[PET-OMat-S (machine-learned potential)] magnesium mercury telluride (Mg₂Hg₅Te₇) (space group R3m) (remark: without LO-TO splitting): highest phonon wavenumber at q = 0 (without LO–TO splitting) = 256 1/cm
[DFT (r2SCAN)] RbLiTeCl6 (space group P312) (remark: without LO-TO splitting): highest phonon wavenumber at q = 0 (without LO–TO splitting) = 300 1/cm
[MACE-MPA-0 (machine-learned potential)] Si₂Ge₃C (space group Imm2) (remark: without LO-TO splitting): highest phonon wavenumber at q = 0 (without LO–TO splitting) = 484 1/cm
[hybrid DFT (HSE06)] SnSi4 (space group I-4m2) (remark: without LO-TO splitting): highest phonon wavenumber at q = 0 (without LO–TO splitting) = 487 1/cm
[DFT-PBEsol] Ca₂AuPd intermetallic (space group P4/mmm) (remark: without LO-TO splitting): highest phonon wavenumber at q = 0 (without LO–TO splitting) = 209 1/cm
[DFT-PBEsol] yttrium sulfofluoride (space group Pnma) (remark: without LO-TO splitting): highest phonon wavenumber at q = 0 (without LO–TO splitting) = 444 1/cm
[MACE-MPA-0 (machine-learned potential)] zirconium titanium germanide (ZrTiGe) (space group P6̄2m) (remark: without LO-TO splitting): highest phonon wavenumber at q = 0 (without LO–TO splitting) = 275 1/cm
[DFT (r2SCAN)] Ta₂Li intermetallic (space group P2₁/m), 5 GPa (remark: without LO-TO splitting): highest phonon wavenumber at q = 0 (without LO–TO splitting) = 436 1/cm
[PET-OMat-S (machine-learned potential)] TiCo₄Cu₃ intermetallic (space group I4/mmm) (remark: without LO-TO splitting): highest phonon wavenumber at q = 0 (without LO–TO splitting) = 291 1/cm
[DFT (r2SCAN)] ZrTiNi2Cu2In2 (space group P-4m2) (remark: without LO-TO splitting): highest phonon wavenumber at q = 0 (without LO–TO splitting) = 237 1/cm
[DFT-PBEsol] ordered Al₀.₂₅In₀.₂₅Ga₀.₅As₀.₇₅Sb₀.₂₅ (space group Amm2) (remark: without LO-TO splitting): highest phonon wavenumber at q = 0 (without LO–TO splitting) = 321 1/cm
[HSEsol] CrB-type YGe (space group Cmcm), (001) in-plane biaxial strain of -0.8% (remark: without LO-TO splitting): highest phonon wavenumber at q = 0 (without LO–TO splitting) = 225 1/cm
[hybrid DFT (HSE06)] A15 Mo₃Sn, +1.6% equibiaxial strain in (110), other strain components zero (remark: without LO-TO splitting): highest phonon wavenumber at q = 0 (without LO–TO splitting) = 236 1/cm
[SevenNet-0 (machine-learned potential)] TaCuPtPd intermetallic (space group I4̄m2) (remark: without LO-TO splitting): highest phonon wavenumber at q = 0 (without LO–TO splitting) = 193 1/cm
[DFT (LDA)] TlSiS3 (space group P-31m), +1.5% biaxial strain in the (0001) plane (remark: without LO-TO splitting): highest phonon wavenumber at q = 0 (without LO–TO splitting) = 524 1/cm
[DFT-PBEsol] rubidium yttrium telluride (RbYTe₂) (space group P6₃/mmc) (remark: without LO-TO splitting): highest phonon wavenumber at q = 0 (without LO–TO splitting) = 190 1/cm
[SevenNet-0 (machine-learned potential)] magnesium ditantalate (space group C2/m) (remark: without LO-TO splitting): highest phonon wavenumber at q = 0 (without LO–TO splitting) = 836 1/cm
[PET-OMat-S (machine-learned potential)] HfPt₆Ga intermetallic (space group P4/mmm) (remark: without LO-TO splitting): highest phonon wavenumber at q = 0 (without LO–TO splitting) = 169 1/cm
[rVV10] BSH (space group P2₁/m), using the BSF cell parameters (remark: without LO-TO splitting): highest phonon wavenumber at q = 0 (without LO–TO splitting) = 2566 1/cm
[rVV10] TiSnPtSe6 (space group P3m1) (remark: without LO-TO splitting): highest phonon wavenumber at q = 0 (without LO–TO splitting) = 250 1/cm
[DFT-PBEsol] Sc₃Pd₂Ni intermetallic (space group P4/mmm) (remark: without LO-TO splitting): highest phonon wavenumber at q = 0 (without LO–TO splitting) = 264 1/cm
[PET-OMat-S (machine-learned potential)] scandium indium aluminum nitride (Sc₄InAlN₆) (space group Amm2) (remark: without LO-TO splitting): highest phonon wavenumber at q = 0 (without LO–TO splitting) = 618 1/cm
[DFT (r2SCAN)] Ga3AlN3As (space group P3m1), +1.2% shear strain between [1-100] and [11-20] (remark: without LO-TO splitting): highest phonon wavenumber at q = 0 (without LO–TO splitting) = 648 1/cm
[r²SCAN+D3(BJ)] zirconium(IV) molybdate (space group C2/m), +2.25% shear, axes [100] and [010] (remark: without LO-TO splitting): highest phonon wavenumber at q = 0 (without LO–TO splitting) = 998 1/cm